First-principles data

## Co3Pt7 [#12]
PBEsol results
mean density of states in a window of roughly ±0.2 eV centred on EF: 1.213 states/eV per atom
spin polarization P close to the Fermi level: -38.40 %
maximum local spin moment: 1.899 Bohr magnetons

## Fe3Co4Ga2 [#164]
EV93 results
mean density of states in a window of roughly ±0.2 eV centred on EF: 0.398 states/eV per atom
spin polarization P close to the Fermi level: -17.09 %
maximum local spin moment: 2.755 Bohr magnetons

## Zr2RuPt3Si4 [P-4m2], at 5 GPa
PBEsol results
mean density of states in a window of roughly ±0.2 eV centred on EF: 0.332 states/eV per atom

## AgCu3Au3In [#187]
SCAN results
mean density of states in a window of roughly ±0.2 eV centred on EF: 0.224 states/eV per atom

## TaCo4Au [#216], spins ferromagnetic
PBEsol results
mean density of states in a window of roughly ±0.2 eV centred on EF: 1.480 states/eV per atom
spin polarization P close to the Fermi level: -59.68 %
maximum local spin moment: 0.770 Bohr magnetons

## ZrPt2SSe5 [#156], on the lattice of VPt2SSe5
LDA results
mean density of states in a window of roughly ±0.2 eV centred on EF: 0.176 states/eV per atom

## VRu2Zn [#225]
r2SCAN+SOC results
mean density of states in a window of roughly ±0.2 eV centred on EF: 0.843 states/eV per atom

## NiCu [#156], at 8 GPa
WC results
mean density of states in a window of roughly ±0.2 eV centred on EF: 1.114 states/eV per atom
Fermi velocity averaged over the Fermi surface: 2.546 10⁵ m/s
spin polarization P close to the Fermi level: -58.07 %
maximum local spin moment: 0.412 Bohr magnetons

## La5Bi4Sb [#71]
r²SCAN results
mean density of states in a window of roughly ±0.2 eV centred on EF: 0.076 states/eV per atom

## MnCo2Al [#225], +0.75% biaxial strain in the (001) plane
LDA results
mean density of states in a window of roughly ±0.2 eV centred on EF: 0.547 states/eV per atom
Fermi velocity averaged over the Fermi surface: 1.478 10⁵ m/s
spin polarization P close to the Fermi level: 87.08 %
maximum local spin moment: 2.474 Bohr magnetons
MAE (positive for easy axis): -0.018 meV atom⁻¹
Ku: -0.253 MJ/m³

## PtVMoTe6 [#8]
LDA results
mean density of states in a window of roughly ±0.2 eV centred on EF: 0.365 states/eV per atom

## TaSnPtS6 [#156]
LDA results
mean density of states in a window of roughly ±0.2 eV centred on EF: 0.238 states/eV per atom

## In2Al2NAs3 [Amm2], +6.75% shear strain between [100] and [001]
r2SCAN-L results
remark: doubtful: the average over energy may be far from the value at the Fermi level itself, and can even change the other way
mean density of states in a window of roughly ±0.2 eV centred on EF: 0.131 states/eV per atom

## Co4Cu [#87]
PBEsol results
mean density of states in a window of roughly ±0.2 eV centred on EF: 0.923 states/eV per atom
spin polarization P close to the Fermi level: -62.63 %
maximum local spin moment: 1.638 Bohr magnetons

## PbZnSbF [#129]
r²SCAN results
mean density of states in a window of roughly ±0.2 eV centred on EF: 0.130 states/eV per atom

## FeGaIn [#47]
LDA results
mean density of states in a window of roughly ±0.2 eV centred on EF: 0.722 states/eV per atom
Fermi velocity averaged over the Fermi surface: 4.071 10⁵ m/s
maximum local spin moment: 0.000 Bohr magnetons

## NbV4Rh5 [P4/mmm]
optPBE-vdW results
mean density of states in a window of roughly ±0.2 eV centred on EF: 1.091 states/eV per atom

## NiCuIn [#74], at 4.5 GPa
r²SCAN results
mean density of states in a window of roughly ±0.2 eV centred on EF: 0.473 states/eV per atom

## EuMg2Ag4 [#139]
WC results
mean density of states in a window of roughly ±0.2 eV centred on EF: 0.706 states/eV per atom
spin polarization P close to the Fermi level: 52.21 %
maximum local spin moment: 6.677 Bohr magnetons

## AlB2-type TiB2 [P6/mmm], +2.4% uniaxial strain along [11-20]
PBEsol results
mean density of states in a window of roughly ±0.2 eV centred on EF: 0.131 states/eV per atom
energy difference ΔE with respect to the unstrained lattice: 8.827 meV atom⁻¹
tension-positive uniaxial stress: 14.78 GPa

## K2TiN2 [#164], +1.2% biaxial strain in the (0001) plane
rev-vdW-DF2 results
mean density of states in a window of roughly ±0.2 eV centred on EF: 0.469 states/eV per atom
energy difference ΔE with respect to the unstrained lattice: 2.947 meV atom⁻¹
average in-plane stress (tensile positive): 2.046 GPa

## CoNi5 [#12], -1% biaxial strain in the (001) plane
PBEsol results
mean density of states in a window of roughly ±0.2 eV centred on EF: 1.290 states/eV per atom
spin polarization P close to the Fermi level: -75.49 %
maximum local spin moment: 1.689 Bohr magnetons
energy difference ΔE with respect to the unstrained lattice: 3.371 meV atom⁻¹
average in-plane stress (tensile positive): -5.170 GPa

## AgCuCd4 [C2/m], on the lattice of AgCuZn4
mBEEF results
mean density of states in a window of roughly ±0.2 eV centred on EF: 0.183 states/eV per atom

## In3As2Sb [P-3m1], +2.4% uniaxial strain along [0001]
HSE06 results
mean density of states in a window of roughly ±0.2 eV centred on EF: 0.354 states/eV per atom

## CaAu2Sn7 [#139], +2.25% uniaxial strain along [001]
r2SCAN+SOC results
mean density of states in a window of roughly ±0.2 eV centred on EF: 0.401 states/eV per atom

## CoReO4 [#65]
r²SCAN results
mean density of states in a window of roughly ±0.2 eV centred on EF: 0.370 states/eV per atom

## Sc2FeIn [P4/mmm]
PBEsol results
mean density of states in a window of roughly ±0.2 eV centred on EF: 0.416 states/eV per atom
Fermi velocity averaged over the Fermi surface: 4.305 10⁵ m/s

## Sr2PdAg [#123]
vdW-DF2 results
mean density of states in a window of roughly ±0.2 eV centred on EF: 0.485 states/eV per atom
Fermi velocity averaged over the Fermi surface: 5.735 10⁵ m/s

## Y2Sn3 [#63]
r2SCAN+SOC results
mean density of states in a window of roughly ±0.2 eV centred on EF: 0.495 states/eV per atom

## CV2 [P-3m1], +1.2% uniaxial strain along [0001]
rMS-RPBEl results
mean density of states in a window of roughly ±0.2 eV centred on EF: 0.418 states/eV per atom
Fermi velocity averaged over the Fermi surface: 2.310 10⁵ m/s

## Sr2LaWO6 [C2/m], -0.5% biaxial strain in the (001) plane
r²SCAN results
mean density of states in a window of roughly ±0.2 eV centred on EF: 0.436 states/eV per atom
energy difference ΔE with respect to the unstrained lattice: 0.427 meV atom⁻¹
average in-plane stress (tensile positive): -0.796 GPa

## CuPt2IrAl4 [#65]
LDA results
mean density of states in a window of roughly ±0.2 eV centred on EF: 0.368 states/eV per atom